Calculated properties

WRuIr2 (space group I4/mmm)
functional: r²SCAN+rVV10
average volume per atom: 14 A^3/atom